{"compound": "Co2Pd2Ni5", "space_group": "C2/m", "method": "BLYP", "density of electronic states g(E) within roughly 0.4 eV on either side of the Fermi level [states/eV per atom]": 1.320, "spin polarization ratio near the Fermi energy [%]": -68.92, "highest spin magnetic moment among all atomic sites [Bohr magnetons]": 1.810}
{"compound": "BrClGe", "space_group": "Pmn2_1", "system": "Au dopant on a Ge site (AuGe), 1 out of 8", "method": "DFT (LDA)", "calculated largest spacing between adjacent energy levels near the Fermi level [eV]": 1.815, "calculated energy separation between the highest filled and lowest empty states [eV]": 0.000}
{"compound": "HfInMn4", "space_group": "F-43m", "method": "DFT (r2SCAN)", "cell length a [angstrom]": 7.415}
{"compound": "BaAg2SnS2Se2", "space_group": "C2", "method": "hybrid DFT (HSE06)", "shortest interatomic distance d_min [angstrom]": 2.404}